First-principles data

Compound & Symmetry & Case & Theory & Remark & Surface energy σ [J/m2] \\
\hline
(110) LiCuFeSnS$_{4}$ surface & I$\bar{4}$ & - & DFT-r2SCAN & may be polar & 0.6 \\
(001) Rb$_{2}$Zn$_{5}$Sb$_{4}$ surface & Cmcm & another cut & DFT-r2SCAN & - & 0.5 \\
Ga3AlN4 & Pmn21 & (010) surface & DFT-r2SCAN & - & 1.9 \\
(102) Zn$_{5}$Be$_{3}$Te$_{8}$ surface & P$\bar{4}$ & - & DFT-r2SCAN & - & 0.3 \\
Y3AlSi5 & I41md & (114) surface & DFT-PBEsol & - & 0.9 \\
(001) B$_{4}$O$_{5}$N$_{3}$H$_{7}$ surface & P2$_{1}$ & - & r2SCAN+rVV10 & - & 0.2 \\
Nb6Si5 & Ibam & (121) surface & DFT-r2SCAN & - & 2.1 \\
(110) MnScGaS$_{4}$ surface & Pnma & - & DFT-r2SCAN & - & 0.7 \\
BaRu2O4 & Pmmn & (130) surface & DFT-r2SCAN & perhaps lowered by a distortion & 0.9 \\
(01$\bar{1}$8) LuAgZn$_{2}$Te$_{4}$ surface & R3m & - & r2SCAN+rVV10 & - & 0.5 \\
MgSi9C9 & P3m1 & (10-11) surface & DFT-PBEsol & may be polar & 3.4 \\
TaNiAl & F-43m & (111) surface, no spin & DFT-r2SCAN & may be polar & 2.4 \\
(110) Ac$_{3}$C$_{4}$ surface & Cmmm & - & DFT-r2SCAN & - & 0.8 \\
(0001) Bi$_{2}$SeS$_{2}$ surface & R$\bar{3}$m & - & r2SCAN+rVV10 & - & 0.1 \\
(130) Ti$_{3}$InO surface & Cmcm & - & DFT-r2SCAN & - & 1.6 \\
(310) Mg$_{4}$B$_{6}$O$_{12}$Te surface & I$\bar{4}$3m & - & DFT-r2SCAN & may be polar & 1.2 \\
(11$\bar{2}$1) YBeB surface & P$\bar{6}$m2 & - & DFT-r2SCAN & - & 1.7 \\
(010) V$_{2}$Mo$_{2}$O$_{11}$ surface & P$\bar{1}$ & - & r2SCAN+U & - & 0.2 \\
YBiO2Se & Cmcm & (131) surface & DFT-r2SCAN & - & 0.7 \\
(10$\bar{2}$) TeSe$_{2}$ surface & P2/c & - & DFT-r2SCAN & - & 0.1 \\
(0001) B$_{8}$AsP surface & R3m & - & r2SCAN+rVV10 & may be polar & 2.7 \\
TlCuO & Pnma & (100) surface & DFT-r2SCAN & - & 0.1 \\
BeMoO$_{4}$ (beryllium molybdate) & P3$_{1}$21 & (11$\bar{2}$4) surface plane & DFT-r2SCAN & perhaps lowered by a distortion & 0.5 \\
(02$\bar{2}$1) LaOs$_{3}$IrSb$_{12}$ surface & R$\bar{3}$ & - & DFT-r2SCAN & may be polar & 1.0 \\
(321) Ir$_{3}$Ge$_{7}$ surface & Im$\bar{3}$m & - & DFT-r2SCAN & - & 1.0 \\
CaSn4Te5 & I4/mmm & (110) surface & r2SCAN+rVV10 & - & 0.3 \\
(0001) Li$_{2}$Ca$_{3}$O$_{4}$ surface & R$\bar{3}$m & - & DFT-r2SCAN & - & 0.7 \\
(031) BaO$_{3}$ surface & Aea2 & - & DFT-r2SCAN & may be polar & 0.7 \\
AgZn3 & R-3m & (10-11) surface & DFT-r2SCAN & - & 0.7 \\
(11$\bar{2}$1) KGa$_{5}$SnAsP$_{5}$ surface & P3m1 & - & DFT-r2SCAN & may be polar & 0.8 \\
(111) Sc$_{2}$NbB$_{5}$ surface & Cmcm & - & DFT-r2SCAN & - & 2.8 \\
(110) LiLuMg$_{18}$Se$_{16}$S$_{4}$ surface & P4/m & - & r2SCAN+rVV10 & - & 0.7 \\